Calculated properties

Crystal & Space group & Case & Theory & Remark & Result \\
\hline
wurtzite aluminum nitride & - & hydrogen-zirconium pair (H$_{i}$–Zr$_{Al}$), charge +1, spin 1/2, about Cs symmetry, nucleus: Al with 4 N at 1.88 to 1.90 Å, 4.06 Å from the atom with the most spin & PBEsol on HSE06 geometries & this charge is never the stable one & quadrupole coupling eQVzz/h of ²⁷Al 2.97 MHz; net spin on the atom (in its Voronoi cell) 0.010 electrons \\
diamond cubic silicon & No. 227 & tin-selenium pair (Sn$_{Si}$–Se$_{Si}$), charge +1, spin 1/2, about C3v symmetry, nucleus: Si with 4 Si at 2.35 to 2.36 Å, 5.81 Å from the atom with the most spin, mean of 3 alike & r²SCAN on HSE06 geometries & probably depends on the cell's size & net spin on the atom (in its Voronoi cell) 0.005 electrons \\
rhombohedral perovskite lanthanum aluminate & - & vacancy-nitrogen pair (Va$_{La}$–N$_{O}$), global-minimum configuration found for each charge state & HSE & rough, as the host's stress is far from linear; the supercell may bias an open shell's anisotropy; not checked against measurements & lowest principal value of the elastic dipole (positive if it expands the crystal) (charge -3, Fermi level at the valence band top) -1.2 eV; middle principal value of the elastic dipole (positive if it expands the crystal) (charge -3, Fermi level at the valence band top) 4.4 eV; highest principal value of the elastic dipole (positive if it expands the crystal) (charge -3, Fermi level at the valence band top) 8.2 eV \\
B diffusion along the Σ5 (210)[001] symmetric tilt grain boundary in fcc Ir & - & - & GGA-PBEsol & the same calculation in r2SCAN missed its lab check & migration barrier of the interstitial B (along [001]) 1.63 eV; migration barrier of the interstitial B (along [1-20]) 2.11 eV \\
CaF2 & Fm-3m & O on F's site, net spin 1 μB at charge 0 and 0 μB at charge -1 & HISS & such values missed their lab check & emission width at 0 K (electron capture at charge 0) 0.70 eV; emission width at 0 K (hole capture at charge -1) 0.68 eV \\
gaseous SO & - & name: sulfur monoxide & G0W0@ωB97X-D3(BJ)//ωB97X-D3(BJ) & not checked against measurements & binding energy of occupied level 7 (counted from the highest, with levels of like energy grouped) 22.1 eV; binding energy of occupied level 8 (counted from the highest, with levels of like energy grouped) 32.1 eV; binding energy of occupied level 9 (counted from the highest, with levels of like energy grouped) 33.5 eV \\
HfN (hafnium nitride) & No. 225 & tensile loading in the [111] direction, uniaxial stress state & r²SCAN & past the first instability in r2SCAN & strain energy (at 20% tensile strain) 432.6 meV/atom; strain energy (at 22.5% tensile strain) 541.9 meV/atom; strain energy (at 25% tensile strain) 661.7 meV/atom; strain energy (at 27.5% tensile strain) 791.4 meV/atom; strain energy (at 30% tensile strain) 929.9 meV/atom; strain energy (at 32.5% tensile strain) 1076.2 meV/atom \\
aqueous oxidation of the Si-H bond of Si(OSiH$_3$)$_2$(SiH$_3$)-H (a cluster model of silicon's native oxide) by H$_2$O$_2$ with HCl & - & concerted oxidation pathway, 3 extra explicit waters, 1 mol L⁻¹ pre-associated etchant & PBE0-D3(BJ)/SMD//B3LYP-D4 & this method missed its lab check; another saddle is lower in this method & Gibbs energy barrier at 25 °C (largest rise from the reactants or any minimum reached first) 116.0 kJ/mol; log10 of the Eyring rate per bond in s⁻¹ (25 °C, 1 mol/L of preassociated etchant) -7.5 \\